First-principles data

crystal  symmetry  system  theory  longitudinal modulus used as AMSET input [GPa]
monoclinic HfMgLi2S4  C2/m, no. 12  temperature: 600, bands: hse06, carriers: electrons, doping: 19  strained cells' stresses (r2SCAN+rVV10)  110
monoclinic Mg2Ge3O8  C2/m, no. 12  -  strained cells' stresses (r2SCAN)  248